First-principles data

Ge4S2SeTe (Pm, monoclinic)
functional: DFT-r2SCAN
electron effective mass: 0.31 mₑ